r2SCAN-L gives NbMo3Se7Te (P3m1) (+2% biaxial (0001) strain at constant perpendicular cell length) (remark: doubtful: the average over energy may be far from the value at the Fermi level itself, and can even change the other way) a DOS near EF (about ±0.4 eV) of 0.255 states/eV per atom.
OFR2 predicts that Hf3TiC2S2 (P-3m1) ((0001) biaxial strain, ε = -1.2%) (remark: doubtful: the average over energy may be far from the value at the Fermi level itself, and can even change the other way) has a DOS near EF (about ±0.4 eV) of 0.215 states/eV per atom.
DFT (PBEsol) predicts that Ga3Al3N5P (Pmm2) (ε = -1.5% along [010], all other strain components zero) has a DOS near EF (about ±0.4 eV) of 0.056 states/eV per atom, a ΔE vs. the undeformed cell of 2.495 meV atom⁻¹ and a uniaxial stress σ (positive in tension) of -4.414 GPa.
AM05+SOC predicts that UOsB4 (Cmmm) (remark: doubtful: the average over energy may be far from the value at the Fermi level itself, and can even change the other way) has a DOS near EF (about ±0.4 eV) of 0.763 states/eV per atom.
r2SCAN meta-GGA gives PdNi3Ge2 (P3m1) a DOS near EF (about ±0.4 eV) of 0.501 states/eV per atom.
rev-vdW-DF2 predicts that C3Te2 (Cmce) (under 8 GPa pressure) has a DOS near EF (about ±0.4 eV) of 0.366 states/eV per atom.
rev-vdW-DF2 gives Nb3VSe10 (Pm) a DOS near EF (about ±0.4 eV) of 0.293 states/eV per atom.
vdW-DF-cx predicts that LiFeI4 (P2/m) (magnetic moments reversed on every other (100) plane) has a DOS near EF (about ±0.4 eV) of 0.827 states/eV per atom.
HSE06 hybrid DFT gives Sc2NiIn8 (P4/mmm) a DOS near EF (about ±0.4 eV) of 0.343 states/eV per atom.
DFT-LDA predicts that Cu3AgAl3 (P1) (P1 order with 42% unlike pairs) has a DOS near EF (about ±0.4 eV) of 0.293 states/eV per atom.
r2SCAN meta-GGA predicts that Co2Pt3Pd2 (C2/m) (no spin) has a DOS near EF (about ±0.4 eV) of 1.861 states/eV per atom.
When unstrained UAs2 (P4/nmm) is measured, the ordered moment is 1.6 μB (for U, 4.2 K). HSE06 hybrid DFT predicts that UAs2 (Pnma) ((100) biaxial strain, ε = +3.6%) has a DOS near EF (about ±0.4 eV) of 0.144 states/eV per atom, a spin polarisation near the Fermi level of 42.77 % and a maximum local spin moment of 1.911 μ_B.
WC gives Ca3Zn2Ga (P-3m1) a DOS near EF (about ±0.4 eV) of 0.567 states/eV per atom.
HISS+SOC predicts that HfZr5C6 (P6/mmm) has a DOS near EF (about ±0.4 eV) of 0.284 states/eV per atom.
DFT (PBEsol) gives Zr5CrN6 (C2/m) (remark: not the ground state) a DOS near EF (about ±0.4 eV) of 0.383 states/eV per atom, a spin polarisation near the Fermi level of 10.67 %, a Voigt–Reuss–Hill shear modulus of 150.1 GPa, a Hill-averaged Young's modulus of 378.3 GPa, a maximum local spin moment of 2.182 μ_B and a Poisson's ratio (Voigt–Reuss–Hill average) of 0.260.
optB88-vdW gives Cd5HgO6 (C2/m) a DOS near EF (about ±0.4 eV) of 0.299 states/eV per atom.
r2SCAN+D3(BJ) gives C4N5Se3 (P-1) a DOS near EF (about ±0.4 eV) of 0.186 states/eV per atom.
DFT-LDA predicts that LiAgCu4Ga2S8 (Amm2) ((010) biaxial strain, ε = -2%) has a DOS near EF (about ±0.4 eV) of 0.619 states/eV per atom.
r2SCAN meta-GGA gives Sn6S2SeTe3 (Pmmm) a DOS near EF (about ±0.4 eV) of 0.097 states/eV per atom.
DFT (PBEsol) gives FeCu2 (P21/m) (+1.5% shear strain between [100] and [010]) (remark: not the ground state) a DOS near EF (about ±0.4 eV) of 1.080 states/eV per atom, a maximum local spin moment of 2.453 μ_B, a ΔE vs. the undeformed cell of 0.726 meV atom⁻¹ and a shear component of the stress tensor of 1.373 GPa.
r2SCAN+D3(BJ) predicts that ZrSnS3Se (Cm) has a DOS near EF (about ±0.4 eV) of 0.119 states/eV per atom.
HSE06 hybrid DFT gives FeCoNi14 (Amm2) a DOS near EF (about ±0.4 eV) of 0.256 states/eV per atom, a spin polarisation near the Fermi level of -4.16 % and a maximum local spin moment of 3.340 μ_B.
r2SCAN meta-GGA gives Zr6CN4O (C2) (-1.5% biaxial strain in the (001) plane) a DOS near EF (about ±0.4 eV) of 0.288 states/eV per atom, a ΔE vs. the undeformed cell of 8.117 meV atom⁻¹ and an average in-plane stress (σxx + σyy)/2 (tensile > 0) of -7.036 GPa.
DFT (PBEsol) gives CuAg3V4O12 (Immm) ((001) biaxial strain, ε = -3%) (remark: doubtful: the average over energy may be far from the value at the Fermi level itself, and can even change the other way) a DOS near EF (about ±0.4 eV) of 0.346 states/eV per atom.